At the DFT-PBEsol level, the (11-20) face of zirconium gallium carbide (Zr2GaC) (#160) (6.6 Å film) shows a calculated band gap Eg of 0.00 eV.

At the DFT-PBEsol level, the (100) face of titanium vanadium arsenide (TiVAs) (#129) (7.1 Å film) shows a surface energy per unit area of 2.21 J m⁻².

At the vdW-DF-C09 level, Sc5RuPd4 intermetallic (#123) shows an electronic density of states near the Fermi level (within about 0.2 eV) of 0.521 states/eV per atom.

According to DFT (LDA), a neutral Cl vacancy defect (Vac_Cl) (site 1 of 2) in sodium silver lead chloride (Na2AgPbCl6) (#146) (30-atom cell) has an electronic density of states near the Fermi level (within about 0.4 eV) of 0.264 states/eV per atom.

At the AM05+U+SOC level, a Co dopant on a Zn site (Co_Zn) in sphalerite (SZn) (25% Co) shows a net spin magnetic moment per cell of 2.996 Bohr magnetons, a largest atomic spin magnetic moment of 2.628 Bohr magnetons and a maximum absolute m_orb over all atomic sites of 0.259 Bohr magnetons.

According to SCAN+rVV10, a Cd dopant on a Cu site (Cd_Cu) in copper indium telluride (CuInTe2) (#122) (1 in 8) (remark: doubtful: it includes the strain energy of another functional's geometry) has a substitution energy of 0.33 eV.

At the HSE03 level, the (110) face of beta-BaF6Zr (9.5 Å film) shows a valence band maximum below the vacuum level of 9.72 eV.

According to PET-OMat-S (machine-learned potential), a Ga dopant on an In site (Ga_In) in Hf3Fe2In3 intermetallic (#157) (1 in 9) has a substitution energy of -0.43 eV.

According to DFT-HSE06, a F dopant on an O site (F_O) (site 2 of 4) in CaGe2MnO7 (#5) (1 in 21) (remark: doubtful: the result may have an error that comes from the set-up or the analysis) has a mean distance between the dopant and its 2 nearest neighbours of 2.016 angstrom.

At the DFT-PBEsol level, hafnium manganese gallium antimonide (Hf3Mn3GaSb2) (#189) shows an electronic density of states near the Fermi level (within about 0.4 eV) of 0.713 states/eV per atom, a spin polarization ratio near the Fermi energy of -30.13 %, a single-crystal elastic constant C11 of 145.9 GPa, a single-crystal elastic constant C12 of 109.6 GPa, a single-crystal elastic constant C13 of 86.79 GPa and a single-crystal elastic constant C33 of 95.32 GPa.

At the DFT-HSE06 level, a neutral S antisite on the Se site (S_Se) (site 2 of 3) in SSe3Zn4 (#8) (32-atom cell) shows a calculated largest gap near EF of 2.487 eV and a calculated HOMO-LUMO energy gap ΔEHL of 2.487 eV.

According to DFT-r2SCAN, palladium telluride (Pd3Te) (#82) has an electronic density of states near the Fermi level (within about 0.4 eV) of 0.405 states/eV per atom.

At the DFT-PBEsol level, barium calcium arsenide (BaCaAs2) (#187) shows a bulk modulus of 43 GPa.

At the DFT-r2SCAN level, the (11-20) face of hexagonal La2O2S (6.0 Å film) shows a valence band maximum below the vacuum level of 4.13 eV.

At the DFT-r2SCAN level, the (010) surface of MgCdS2 (Pmmn) (13.2 Å film) shows a surface energy per unit area of 0.45 J m⁻².

According to r2SCAN+rVV10, the (100) face of FrNa2S4Sb (#121) (3.7 Å film) has an E_vac − E_CBM of 3.21 eV.